Computed values

orthorhombic NiSb2 (010)/orthorhombic Ca2Ge (011) was studied in r²SCAN+rVV10 (remark: this method failed a lab check: work of separation), where its work of separation equals 1.72 J/m².

1L-PtSeTe/1L-W0.5Mo0.5S2 was studied in r²SCAN+rVV10 with HSE06 band edges (remark: this method failed a lab check: barrier for holes), where its hole barrier from the lower sheet into the upper equals -1.15 eV.